the reaction Ru(hfac)2(CO)2* + O* → Ru(hfac)(CO)2* + CF3C(O)2CHC(CF3)O* on Ru(0001), hfac: hexafluoroacetylacetonate | r2SCAN+rVV10//rev-vdW-DF2 (remark: this method puts whole depositions too far uphill) | reaction energy (each species adsorbed separately) -0.38 eV